Computed values

ZrNb2VN4 (space group P2/m), spins alternating (100) planes; r²SCAN; D(E) averaged from about 0.4 eV below to about 0.4 eV above EF: 0.450 states/eV per atom; max. atomic spin moment ms: 1.934 μB; ΔE with respect to the FM-initialized state: 15.97 meV per V atom
CuCoSb2O7 (space group C2), at 8 GPa; r²SCAN; D(E) averaged from about 0.4 eV below to about 0.4 eV above EF: 0.207 states/eV per atom; spin polarization near EF: -74.35 %; max. atomic spin moment ms: 2.742 μB
Lu2AsTe (space group P6_3/mmc); PBEsol; D(E) averaged from about 0.4 eV below to about 0.4 eV above EF: 0.376 states/eV per atom
ordered K0.5Rb0.5CdRuCl6 (space group C2); PBEsol; D(E) averaged from about 0.4 eV below to about 0.4 eV above EF: 0.506 states/eV per atom; spin polarization near EF: -64.58 %; max. atomic spin moment ms: 0.754 μB
Rb2NaTa3S9 (space group P-3m1); TM; D(E) averaged from about 0.4 eV below to about 0.4 eV above EF: 0.308 states/eV per atom
Ti2PtAl3 (space group P6_3/mmc), +3% biaxial strain in the (0001) plane; LDA; D(E) averaged from about 0.4 eV below to about 0.4 eV above EF: 1.020 states/eV per atom; max. atomic spin moment ms: 0.000 μB
Si4CSn2Ge (space group P1), Cm order with 100% unlike pairs; LAK; D(E) averaged from about 0.4 eV below to about 0.4 eV above EF: 0.144 states/eV per atom
V3S (space group I-42m); r²SCAN; D(E) averaged from about 0.4 eV below to about 0.4 eV above EF: 0.768 states/eV per atom